| compound | space group | case | method | remark | result |
|---|---|---|---|---|---|
| pristine TiO₂-terminated (001) facet of SrTiO₃ in its tetragonal phase | - | etch step CCl4(g) → CCl3 (on 2 Ti) + Cl (on 1 Ti), where the CCl3 is held only through its Cl, with no bond from its C to the surface (CCl4 breaking its C-Cl bond), lateral cell area of 1.21 nm² | RPBE//r2SCAN+rVV10 | not checked against measurements; a spin crossing wasn't calculated; the saddle may be that of another motion | intrinsic activation energy (relative to the adsorbed reactant) 0.73 eV; energy of the transition state relative to the isolated reactants 1.05 eV; reverse barrier -0.05 eV; max_(i<j) (Ej − Ei) along the reaction path 1.11 eV |
| reaction Si(CH3)2(OCH(CH2N(CH3)2)(CH3))* → Si(CH3)(OCH(CH2N(CH3)2)(CH3))* + CH3* on Ni(111) | - | - | rev-vdW-DF2 | not checked against measurements | ΔE_rxn (species adsorbed separately) -0.12 eV |
| Al(CH3CH(CH2)CH3)I2 adsorbed on Al/Cu-terminated θ-CuAl2(101) | - | - | RPBE//rev-vdW-DF2 | the same calculation in rev-vdW-DF2 missed its lab check; some starts fell apart, so it may be short-lived | E_ads (negative if bound) -0.66 eV; reaction energy to form it from solid aluminum and gaseous CH₄, HI and H₂ 0.58 eV |
| cubic AlRh | Pm3̄m | randomly distributed substitutional Ni on Rh sites, c = 11.8/100 per lattice site, or 24% relative to Rh sites only | DFT-PBEsol | - | typical nearest-neighbour Ni–Ni separation 3.01 Å; typical distance d(Ni–Rh) to the closest Rh atom 2.92 Å; typical distance d(Ni–Al) to the closest Al atom 2.51 Å; typical nearest-neighbour Rh–Rh separation 2.94 Å; typical distance d(Rh–Al) to the closest Al atom 2.55 Å; typical nearest-neighbour Al–Al separation 2.90 Å |